First-principles data

At the hybrid DFT (HSE06) level, Cd3Mn2Te5 [R-3m, #166] (spins ferromagnetic) shows a largest spin moment on one atom of 4.496 μB. According to PBE+D3(BJ), Sn3ReS8 [P-6m2, #187] (on the lattice of Mo3ReS8) (remark: doubtful) has a largest spin moment on one atom of 0.344 μB.